First-principles data

Pt2Ir2Rh4Ni [C2/m] was studied in r2SCAN meta-GGA, where its V_zz(Ir) equals -5.19 ×10²¹ V/m² and its EFG asymmetry parameter η at the Ir site equals 0.32.

Within r2SCAN meta-GGA, Ga4AgPtY2 [Amm2] is found to have a V_zz(Pt) of 10.3 ×10²¹ V/m², an EFG asymmetry parameter η at the Pt site of 0.47 and an EFG asymmetry parameter η at the Ag site of 0.20.

Ba2Pt2Al [R-3m] was studied in r2SCAN+rVV10, where its V_zz(Pt) equals 14.6 ×10²¹ V/m² and its EFG asymmetry parameter η at the Pt site equals 0.00.

Within r2SCAN meta-GGA, Y3Mg3Pd2Pt [P-62m] is found to have a V_zz(Y) of 0.21 ×10²¹ V/m².

C15 Laves phase Ir2Ce was studied in r2SCAN meta-GGA, where its V_zz(Ir) equals -24.0 ×10²¹ V/m², its EFG asymmetry parameter η at the Ir site equals 0.00, its magnitude of the Ir quadrupole coupling constant equals 473 MHz and its highest nuclear quadrupole resonance frequency of iridium equals 237 MHz.

Within r2SCAN meta-GGA, AlAuPt6 [P4/mmm] is found to have a V_zz(Au) of 2.88 ×10²¹ V/m², an EFG asymmetry parameter η at the Au site of 0.00, a magnitude of the Au quadrupole coupling constant of 38.1 MHz and a highest nuclear quadrupole resonance frequency of gold of 19.0 MHz.

Al6Cu2Pt [Immm] was studied in r2SCAN meta-GGA, where its V_zz(Pt) equals 4.55 ×10²¹ V/m² and its EFG asymmetry parameter η at the Pt site equals 0.13.

Within r2SCAN+rVV10, Y2IrTe [R3m] is found to have a V_zz(Ir) of 4.25 ×10²¹ V/m², an EFG asymmetry parameter η at the Ir site of 0.00, a magnitude of the Ir quadrupole coupling constant of 83.9 MHz and a highest nuclear quadrupole resonance frequency of iridium of 41.9 MHz.

Zn3AuPt2Zr3 [P-62m] was studied in r2SCAN meta-GGA, where its V_zz(Au) equals 20.2 ×10²¹ V/m², its EFG asymmetry parameter η at the Au site equals 0.00, its magnitude of the Au quadrupole coupling constant equals 267 MHz and its highest nuclear quadrupole resonance frequency of gold equals 133 MHz.

Within r2SCAN meta-GGA, AuCuCs2H6 [I4/mmm] is found to have a V_zz(Au) of 91.2 ×10²¹ V/m², an EFG asymmetry parameter η at the Au site of 0.00, a magnitude of the Au quadrupole coupling constant of 1206 MHz and a highest nuclear quadrupole resonance frequency of gold of 603 MHz.

IrNi3Mg2 [P63/mmc] was studied in r2SCAN meta-GGA, where its V_zz(Ir) equals -10.2 ×10²¹ V/m², its EFG asymmetry parameter η at the Ir site equals 0.00, its magnitude of the Ir quadrupole coupling constant equals 202 MHz and its highest nuclear quadrupole resonance frequency of iridium equals 101 MHz.

AuMg2SrSi [I4mm] was studied in r2SCAN meta-GGA, where its V_zz(Au) equals -25.3 ×10²¹ V/m², its EFG asymmetry parameter η at the Au site equals 0.00, its magnitude of the Au quadrupole coupling constant equals 335 MHz and its highest nuclear quadrupole resonance frequency of gold equals 167 MHz.

PtMn2Nb [P4/mmm] was studied in r2SCAN meta-GGA, where its V_zz(Pt) equals 14.1 ×10²¹ V/m² and its EFG asymmetry parameter η at the Pt site equals 0.00.

LaAuAl4Si2 [R-3m] was studied in r2SCAN meta-GGA, where its V_zz(Au) equals 6.38 ×10²¹ V/m² and its EFG asymmetry parameter η at the Au site equals 0.00.

Pt4Mg [I4/m] was studied in r2SCAN meta-GGA, where its V_zz(Pt) equals -3.05 ×10²¹ V/m² and its EFG asymmetry parameter η at the Pt site equals 0.78.

Within r2SCAN+rVV10, AgPtBaSb2 [P4/nmm] is found to have a V_zz(Pt) of -9.56 ×10²¹ V/m² and an EFG asymmetry parameter η at the Pt site of 0.00.